Cr on Al's site in wurtzite AlN (P63mc) (net spin 1 μB at charge +2 and 2 μB at charge +1) was studied in DFT (r2SCAN) (remark: this method missed its lab check), where its (+/2+) double donor level above the valence band equals 0.01 eV and its (+/2+) double donor level below the conduction band equals 4.90 eV.
Within DD-r²SCAN, Ga on Ge's site next to Ga on Ge's site in rutile GeO2 (P42/mnm) (in its lowest form at each charge) (remark: not checked against measurements) is found to have an acceptor ionization energy (-/0) of 0.93 eV, a pressure coefficient of ε(0/-1) − EV of -5 meV/GPa and a pressure coefficient of the depth of the (0/-1) charge transition level below the conduction band edge of 58 meV/GPa.
A substitutional Sn impurity at the Ga site neighboring a substitutional Ca impurity at the Ga site in beta-Ga2O3 (#12) (ground-state configuration in each charge state) was studied in hybrid DFT (HSE06) (remark: not checked against measurements), where its (0/+) donor level above the valence band equals 0.48 eV, its pressure coefficient of ε(+1/0) − EV equals -5 meV/GPa and its pressure coefficient of the depth of the (+1/0) charge transition level below the conduction band edge equals 52 meV/GPa.
A substitutional Cu impurity at the Si site in orthorhombic Si2N2O (#36) (overall spin moment 1 μB when the defect charge is -2, 0 μB when it is -3) was studied in DD-r²SCAN, where its (3-/2-) triple acceptor level above the valence band equals 6.89 eV and its (3-/2-) triple acceptor level below the conduction band equals 1.15 eV.
Within HISS, substitutional S neighboring substitutional In in Si (overall spin moment 0 μB when the defect charge is +1, 1 μB when it is 0) (remark: this method missed its lab check) is found to have a (0/+) donor level above the valence band of 1.24 eV and a donor ionization energy (0/+) of 0.18 eV.
Within DD-r²SCAN, a substitutional Hf impurity at the La site neighboring a substitutional F impurity at the O site in hexagonal La2O3 (ground-state configuration in each charge state) (remark: not checked against measurements) is found to have a (+/2+) double donor level above the valence band of 5.19 eV, a pressure coefficient of ε(+2/+1) − EV of 23 meV/GPa and a pressure coefficient of the depth of the (+2/+1) charge transition level below the conduction band edge of -20 meV/GPa.
Cl on C's site next to vanadium (V, which isn't a vacancy) on Si's site in 4H-SiC (P63mc) (on the quasi-cubic site of C and the quasi-cubic site of Si, net spin 2 μB at charge +2 and 3 μB at charge +1) was studied in HISS (remark: the spin is unsure; this method missed its lab check), where its (+/2+) double donor level above the valence band equals 2.59 eV and its (+/2+) double donor level below the conduction band equals 1.09 eV.
Within hybrid DFT (HSE06), a substitutional Ba impurity at the Si site in β-Si3N4 (remark: the host's gap may be too narrow) is found to have a (0/+) donor level above the valence band of 0.53 eV, a donor ionization energy (0/+) of 5.24 eV, an acceptor ionization energy (-/0) of 1.06 eV and a (-/0) acceptor level below the conduction band of 4.71 eV.
Within hybrid DFT (HSE06), a substitutional Au impurity at the W site in 2H-WS2 (remark: spin-orbit coupling matters here, and is left out; less sure for a partly filled d or f shell; a charge may not be stable) is found to have a (0/+) donor level above the valence band of 0.11 eV and a donor ionization energy (0/+) of 1.48 eV.
Within hybrid DFT (HSE06), a vacancy of Pt beside an adatom of H in free-standing monolayer 1T-PtSe2 (remark: depends on the cell's size; an unsure charge correction; such values missed their lab check) is found to have a (+/2+) double donor level above the valence band of -0.42 eV, a (+/2+) double donor level below the conduction band of 2.40 eV and a vacuum-aligned ε(+2/+1) of -6.56 eV.
Within r²SCAN+rVV10 with HSE06 band edges, B on Mo's site in 2H-MoTe2 (P63/mmc) (remark: a charge may not be stable; this method missed its lab check) is found to have a (0/+) donor level above the valence band of 0.10 eV and a donor ionization energy (0/+) of 1.09 eV.
A substitutional Br impurity at the O site in tetragonal perovskite PbTiO3 (substitutional site 1b, coordination number 1 with Ti ligands, mean bond length at the site 1.76 Å) was studied in r²SCAN with HSE06 band edges + a polaron self-interaction correction (remark: the host's gap is unsure; this method missed its lab check), where its (0/+) donor level above the valence band equals 2.64 eV and its donor ionization energy (0/+) equals 0.41 eV.
A substitutional Ta impurity at the Hf site neighboring a substitutional Mg impurity at the Hf site in monoclinic HfO2 (ground-state configuration in each charge state) was studied in DD-r²SCAN (remark: the pair may not be bound; not checked against measurements), where its (3-/2-) triple acceptor level above the valence band equals 6.12 eV, its pressure coefficient of ε(-2/-3) − EV equals 33 meV/GPa and its pressure coefficient of the depth of the (-2/-3) charge transition level below the conduction band edge equals -26 meV/GPa.
A substitutional La impurity at the Al site neighboring a substitutional La impurity at the Al site in α-Al2O3 (#167) (ground-state configuration in each charge state) was studied in DFT (r2SCAN) (remark: not checked against measurements), where its (0/+) donor level above the valence band equals 0.58 eV, its pressure coefficient of ε(+1/0) − EV equals 2 meV/GPa and its pressure coefficient of the depth of the (+1/0) charge transition level below the conduction band edge equals 47 meV/GPa.
A substitutional Ir impurity at the In site in monoclinic InAl7N8 (#8) (chemically ordered alloy) was studied in hybrid DFT (HSE06) (remark: spin-orbit coupling matters here, and is left out; less sure for a partly filled d or f shell; the host's gap may be too narrow), where its (2-/-) double acceptor level above the valence band equals 4.13 eV and its (2-/-) double acceptor level below the conduction band equals 0.41 eV.
Within r²SCAN with HSE06 band edges, a substitutional Zr impurity at the Zn site in zinc-blende ZnS (remark: less sure for a partly filled d or f shell; the host's gap may be too narrow) is found to have a (+/2+) double donor level above the valence band of 1.76 eV, a (+/2+) double donor level below the conduction band of 1.62 eV, a (0/+) donor level above the valence band of 2.65 eV and a donor ionization energy (0/+) of 0.73 eV.
Within r²SCAN with HSE06 band edges, a substitutional Pt impurity at the Zr site in HfZrO4 (#65) (remark: spin-orbit coupling matters here, and is left out; less sure for a partly filled d or f shell; the host's gap may be too narrow) is found to have a (+/2+) double donor level above the valence band of 0.59 eV, a (+/2+) double donor level below the conduction band of 4.71 eV, a (0/+) donor level above the valence band of 1.06 eV, a donor ionization energy (0/+) of 4.24 eV, a (4-/2-) transition level above the valence band of 3.79 eV and a (4-/2-) transition level below the conduction band of 1.50 eV.
Within G₀W₀@r²SCAN + r²SCAN relaxation energies, Ir on Mg's site in rutile MgF2 (P42/mnm) (remark: spin-orbit coupling matters here, and is left out; less sure for a partly filled d or f shell; the host's gap may be too narrow; not converged with the cell's size; not checked against measurements) is found to have a (0/+) donor level above the valence band of 7.09 eV.
Ni on Al's site in Al8SbAs7 (F-43m) (an ordered alloy, on the 16e site with 3 As + 1 Sb neighbours at a mean 2.49 Å) was studied in hybrid DFT (HSE06) (remark: less sure for a partly filled d or f shell; this method missed its lab check), where its acceptor ionization energy (-/0) equals 0.49 eV and its (-/0) acceptor level below the conduction band equals 1.17 eV.
O interstitial in amorphous In-Ga-Zn-O (In:Ga:Zn = 3:2:1) (site where the defect resides as a peroxide in charge state 0, first O coordinated by In (2.28, 2.43, 2.49 Å), second O by In (2.14, 2.20, 2.43 Å)) was studied in DFT (r2SCAN) (remark: a learned potential made the glass; not checked against measurements, and a related check on crystals missed; one site in one model), where its (2-/0) transition level above the valence band equals 0.28 eV.
Bi on Al's site in GaAlSb2 (P-4m2) (an ordered alloy) was studied in hybrid DFT (HSE06) (remark: spin-orbit coupling matters here, and is left out), where its (0/+) donor level above the valence band equals 0.59 eV and its donor ionization energy (0/+) equals 0.50 eV.
Within DD-RSH-CAM, a substitutional Ca impurity at the Al site in α-AlF3 (#167) (remark: the carriers may be the host's own; a charge may not be stable; the host's gap may be too wide; this method missed its lab check) is found to have a (0/+) donor level above the valence band of 3.92 eV and a donor ionization energy (0/+) of 11.60 eV.
A W interstitial defect in luzonite Ga3AlAs4 (#215) (chemically ordered alloy) was studied in G₀W₀@r²SCAN + r²SCAN relaxation energies (remark: a lower state may be missing; spin-orbit coupling matters here, and is left out; less sure for a partly filled d or f shell; not converged with the cell's size; not checked against measurements), where its (0/+) donor level above the valence band equals 0.95 eV.
Interstitial Ta in wurtzite GaN (P63mc) (net spin 0 μB at charge +5 and 1 μB at charge +4) was studied in hybrid DFT (HSE06) (remark: the same atoms are lower as another defect; an unsure charge correction), where its (4+/5+) transition level above the valence band equals 0.68 eV and its (4+/5+) transition level below the conduction band equals 2.53 eV.